| Crystal | Symmetry | System | Theory | Remark | Result |
|---|---|---|---|---|---|
| amorphous Al2O3 with 7.2 OH/nm² | - | reaction OH* + PhSH → SPh* + H2O (PhSH = benzenethiol), A = 1.11 nm² per cell | HSE06-D3(BJ)//r2SCAN+rVV10 | not checked against measurements; one patch of a glass that a learned potential made; the slab has a lower form | energy change of reaction from isolated reactants to adsorbed products -0.59 eV; ΔE, separated reactants → separated products -0.23 eV; energy of the separated products relative to the separated reactants, with surface annealing -0.39 eV; E_des of the gaseous product 0.36 eV |
| hydroxylated beta-Ga2O3 (010) surface with 5.8 terminal and 5.8 bridging OH groups per square nanometre | - | reaction O-H* + TiCl4 → O-TiCl3* + HCl (first ligand exchange), A = 1.37 nm² per surface cell | r2SCAN+rVV10 | not checked against measurements | adsorption energy of the reactant before it reacts (negative values mean binding) -1.85 eV; reaction energy at the most stable site found, from separated reactants to separated products -1.41 eV |
| amorphous In-Ga-Zn oxide (In:Ga:Zn = 1:3:2) | - | Ga atom (bonded to 4 O at 1.82 to 1.84 Å), defect-free, quenched sample 5 | LAK on r2SCAN geometries | such values missed their lab check; a learned potential made the glass | ⁷¹Ga NMR quadrupolar coupling parameter C_Q 6.2 MHz |
| Al3Li | Pm-3m | Li on Al's site paired with one Al vacancy | RPBE | the same calculation in r2SCAN missed its lab check on diffusion in compounds | migration energy ΔE_m 0.67 eV; activation energy for diffusion (formation + migration), stoichiometric crystal at 300 °C 1.72 eV |
| w-AlN | - | interstitial Ni, neutral charge state | PBEsol (partly with r2SCAN force constants) + T-matrix | not checked against measurements | ν_res for phonon scattering 4.5 THz |
| amorphous In-Ga-Zn oxide (In:Ga:Zn = 2:1:1) | - | Ga atom (neighbours O at 1.77, 1.86, 1.87 and 1.88 Å; nearest metal In at 2.76 Å; 2.41 Å from the defect) at an O vacancy (charge +2; the missing O was bonded to 2 In and 1 Ga; nearest metals In at 2.3 Å, Ga at 2.4 Å, In at 2.4 Å, In at 2.7 Å and Ga at 3.5 Å) | LAK ΔSCF on r2SCAN geometries | not checked against measurements; a learned potential made the glass; includes a lasting rearrangement of the glass; without the cell's charged background, about 0.2 eV higher per unit of positive charge | ΔE_B(Ga 2p) with respect to the pristine-film Ga average -0.16 eV |
| reaction Me-amd* → CH3NC(CH2)NCH3* + H* on Si-terminated IrSi(011) (axes b < a < c) | - | Me-amd: N,N'-dimethylacetamidinate | rev-vdW-DF2 | - | r(C···H) of the scissile bond in the transition structure 1.48 angstrom; modulus of the imaginary harmonic frequency of the transition structure on a rigid slab 714 cm-1; net Bader charge of the adsorbate at the transition state -1.11 e; ZPVE correction to the forward barrier height -0.21 eV |
| reaction Ru(C2H5)Cp(CO)2* → RuCp(CO)2* + C2H5* on Ru(0001) precovered with 3.1 C2H5 per nm² | - | in-plane cell area 1.59 nm² | harmonic transition-state theory on RPBE//rev-vdW-DF2 | the barrier may be too high, as the path starts above the reactants' lowest state; may be too fast, as any rise to the separated fragments isn't counted | log10 γ (reaction probability per gas-phase collision with the surface, no blocking by the layer, 300 °C) -15.5 |